Calculated properties

Calculations on the etch step (*Si)GeBr3 + H(g) → *Si• + GeHBr3(g) (H• breaking the last Ge-Si back bond, from the Ge side) on Si(111) with one H on each top Si atom (1.15 nm² cell) with r2SCAN+rVV10 (remark: its electronic state is in doubt; the saddle covers only a later part of the step) yield a zero-point energy (ZPE) contribution to the barrier height, relative to the path's starting point of -0.01 eV. With r2SCAN+rVV10, we obtain for the etch step (*O)SiF3 + HF(g) → *OH + SiF4(g) (HF breaking the last Si-O back bond; once the site has reacted with 1 HF) on amorphous SiO2 with 4.1 F per nm² (at the Si that starts bonded to F at 1.56, F at 1.57, F at 1.57 and O at 1.61 Å, whose 1.61 Å bond breaks, 1.45 nm² cell) (remark: one patch of a glass that a learned potential made; one site of one small amorphous model; the surface is metastable, as it has a lower form) a zero-point energy correction to the barrier relative to the adsorbed reactant of -0.05 eV, a transition-state ZPVE relative to that of the separated reactants of 0.01 eV, a ZPE(adsorbed reactant state) − ZPE(separated reactants) of 0.05 eV and a zero-point vibrational energy (ZPVE) correction to the reaction energy, with reactants and products at infinite separation of 0.07 eV. With r2SCAN+rVV10, we obtain for the etch step (*N)2(*NH)Si(OH) + H2O(g) → (*N)2Si(OH)2···*NH2 (H2O adding across the Si-N back bond (to *NH)) on β-Si$_3$N$_4$(0001) with OH and NH coverages of 6.0 and 6.0 nm⁻² (1.50 nm² cell) (remark: the surface is metastable, as it has a lower form) a zero-point energy correction to the barrier relative to the adsorbed reactant of -0.04 eV, a transition-state ZPVE relative to that of the separated reactants of 0.06 eV, a ZPE(adsorbed reactant state) − ZPE(separated reactants) of 0.1 eV and a ΔZPE_rxn (separated reactants → product) of 0.16 eV. With r2SCAN+rVV10, we obtain for the ligand transfer F* + NbCl5 → Cl* + NbFCl4, which hands Cl to a top Hf atom (originally bonded to 5 F and 3 O) on fluorinated monoclinic HfO$_2$($\bar{1}$11) surface at a F coverage of 18.3 nm⁻² (1.31 nm² cell) (remark: the starting site has a lower form; the surface is metastable, as it has a lower form) a ZPE correction to the activation energy from the adsorbed state of 0.00 eV, a difference in zero-point vibrational energy between the transition state and the separated reactants of 0.03 eV and a ZPE contribution to the adsorption energy of the unreacted adsorbed state of 0.03 eV. With r2SCAN+rVV10, we obtain for the reaction C6H11O* + H* → C6H12O at a full inhibitor layer of 3-hexyne (bound by hexyne + H* → C6H11*; 2.8 per nm²) on OH-covered Cu$_2$O(100) (5.6 bridging OH per nm²), a model for native Cu oxide (1.43 nm² cell) a zero-point energy (ZPE) correction to the activation barrier of -0.07 eV. With r2SCAN+rVV10, we obtain for the reaction GeH4(g) → GeH3* + H* (dissociative adsorption) at two neighbouring rebonded atoms at a step's foot (bare Ge and bare Ge) on otherwise H-saturated Si(001)(2×1) containing rebonded SB steps (4.73 nm² cell) a ZPE correction to the activation barrier, relative to the adsorbed state of -0.03 eV, a change in the transition-state energy on including ZPE, versus separated reactants of -0.02 eV, a change in the pre-reaction adsorption energy on including ZPE of 0.01 eV and a change in zero-point energy from the separated reactants to the product of 0.04 eV. With r2SCAN+rVV10, we obtain for the reaction SiMe3* → SiMe2* + Me* (further dissociation; following SiMe3(NMe2) → SiMe3* + NMe2*; the grafted Si is bonded to one Al of the surface) on bare Al(111) (1.10 nm² cell) a zero-point-energy correction to the energy barrier from the initial state of the path of -0.04 eV. With r2SCAN+rVV10, we obtain for the etch step *IrCl2 + *Cl → IrCl3(g) (the Ir is an adatom, and takes Cl from the terrace) on Ir(111) with 3.9×10¹⁴ Cl/cm² on its terrace (1.02 nm² cell) a zero-point energy correction to the barrier height of 0.00 eV. With r2SCAN+rVV10, we obtain for the ligand transfer O* + SF4 → O-SF3* + F*, which hands F to a top Mg atom (originally bonded to 5 O) on unpassivated MgO(100) surface (1.41 nm² cell) a ZPE correction to the activation energy from the adsorbed state of 0.00 eV, a difference in zero-point vibrational energy between the transition state and the separated reactants of 0.02 eV, a ZPE contribution to the adsorption energy of the unreacted adsorbed state of 0.01 eV and a ΔE$_{ZPE}$ for the reaction, from isolated reactants to product of 0.02 eV. Calculations on the reaction Si2H5* → SiH* + SiH4(g) (elimination from an adsorbed fragment; the group's SiH3 leaves with one of its own H atoms) at the two atoms of one dimer (Ge-Si2H5 and Ge-H) on hydrogen-passivated (2×1) reconstruction of the germanium (001) surface, outside the reaction site (2.56 nm² cell) with r2SCAN+rVV10 yield a zero-point-energy correction to the energy barrier from the initial state of the path of -0.05 eV and a ΔE$_{ZPE}$ of the reaction, with the products at infinite separation of -0.07 eV. Calculations on the reaction BH3(g) → BH2* + H* (dissociative adsorption; BH2 goes to the Sn atom and H to the Ge atom) at the two atoms of one dimer (bare Ge and bare Sn) on clean (001) surface of germanium with 2×1 periodicity (2.56 nm² cell) with r2SCAN+rVV10 (remark: the adsorbed state is at another site) yield a ZPE correction to the activation barrier, relative to the adsorbed state of -0.05 eV and a change in the pre-reaction adsorption energy on including ZPE of 0.08 eV. Calculations on the reaction SiH2(g) + H* → SiH3* (insertion in a surface bond) at a surface C atom on H-covered 4H-SiC(000-1) (0.98 nm² cell) with r2SCAN+rVV10 yield a ZPE correction to the activation barrier, relative to the adsorbed state of -0.02 eV.